Computed values

DFT-r2SCAN gives Co1 Fe1 Nb4 (I422) a heat of formation of 0.00 eV/atom.
r2SCAN+rVV10 gives C$_{15}$H$_{19}$NO$_{3}$ (P2$_{1}$) a heat of formation of -0.21 eV/atom.
r2SCAN+U predicts that Ni1 O9 P2 V1 Zn1 (Pnma) has a heat of formation of -2.23 eV/atom.
DFT-r2SCAN predicts that B1 La1 Ru2 Zn2 (P4/mmm) has a heat of formation of -0.42 eV/atom.
DFT-r2SCAN gives Na4 Np3 S8 Ti1 (R-3m) a heat of formation of -1.81 eV/atom.
DFT-r2SCAN predicts that Ca2 Cu1 N1 (Cmcm) has a heat of formation of -0.56 eV/atom.
DFT-r2SCAN predicts that Cu1 Lu2 Rb1 S3 Se1 (Cmcm) has a heat of formation of -1.80 eV/atom.
DFT-r2SCAN predicts that Au1 Be2 Pt3 (P4/mmm) has a heat of formation of -0.56 eV/atom.
r2SCAN+U predicts that C1 Li3 Ni1 O7 P1 (P2$_{1}$/m) has a heat of formation of -2.17 eV/atom.
DFT-r2SCAN predicts that TaCoRuCu (Pmmm) has a heat of formation of -0.12 eV/atom.
r2SCAN+rVV10 predicts that Cs2 P2 S7 Y1 (C2) has a heat of formation of -1.26 eV/atom.
DFT-r2SCAN predicts that F12 O1 Rb2 Zr3 (R-3m) has a heat of formation of -3.89 eV/atom.
r2SCAN+rVV10 gives Ce2 Cs2 Mg1 Se6 (C2/m) a heat of formation of -1.70 eV/atom.
r2SCAN+rVV10 gives Rb4Cu2BiAs (Amm2) a heat of formation of -0.35 eV/atom.
r2SCAN+rVV10 gives Bi1 Cl6 La1 (C2/m) a heat of formation of -1.95 eV/atom.
DFT-r2SCAN predicts that La1 Mg2 Pd9 (P4/mmm) has a heat of formation of -0.56 eV/atom.
r2SCAN+rVV10 gives CsRb3K2I6 (C2/m) a heat of formation of -1.71 eV/atom.
DFT-r2SCAN predicts that Mg1 Pt2 Sr8 (C2/m) has a heat of formation of -0.36 eV/atom.
DFT-r2SCAN predicts that Ag1 Au1 Sr2 (Amm2) has a heat of formation of -0.56 eV/atom.
DFT-r2SCAN gives Ba2 Ca3 Cu4 O11 Tl1 (Pmm2) a heat of formation of -1.90 eV/atom.
DFT-r2SCAN predicts that Rh4 Ru1 V4 (I4/mmm) has a heat of formation of -0.32 eV/atom.
DFT-r2SCAN gives Rh2 Sc1 Sn1 (Fm-3m) a heat of formation of -0.92 eV/atom.
r2SCAN+U predicts that Mg14NiCrO16 (Pmmm) has a heat of formation of -2.84 eV/atom.
DFT-r2SCAN predicts that N1 Nb3 Rh1 (Cmcm) has a heat of formation of -0.74 eV/atom.
DFT-r2SCAN gives Al1 Au1 Ho1 (Pnma) a heat of formation of -0.89 eV/atom.
DFT-r2SCAN predicts that Ba2Au3ZnSn4 (P-4m2) has a heat of formation of -0.61 eV/atom.
r2SCAN+rVV10 predicts that PbCu$_{2}$(AsO$_{4}$)(OH)$_{3}$·2H$_{2}$O (P2$_{1}$/c) has a heat of formation of -1.11 eV/atom.
DFT-r2SCAN gives As2 Co1 Eu1 (Cmcm) a heat of formation of -0.77 eV/atom.
DFT-r2SCAN gives As3 Sc7 (P6$_{3}$mc) a heat of formation of -0.99 eV/atom.
r2SCAN+U+rVV10 predicts that Tl2NiAs2O6 (P-1) has a heat of formation of -1.13 eV/atom.
DFT-r2SCAN predicts that Cu1 H4 K2 Li1 (Fddd) has a heat of formation of -0.27 eV/atom.
r2SCAN+rVV10 gives Ba3Nb2S9 (P21/c) a heat of formation of -1.68 eV/atom.